Computed values

bare (111)-oriented copper surface, surface Cu atom (bonded to 9 Cu, and to Cl of the adsorbate; level with the adsorbate-free surface's top heavy atom; one of 3 alike) beside reacted SiHCl3 (split into Cl2HSi (on Cu) and Cl (on Cu)), coverage = 1.14/nm2 by PBEsol ΔSCF on r2SCAN+rVV10 geometries (remark: its lab check passed, but had no case like this; other products may be lower) → BE(Cu 2p3/2) relative to the Fermi edge with single-line experimental calibration 932.57 eV, Cu 2p3/2 binding energy shift relative to the substrate peak -0.24 eV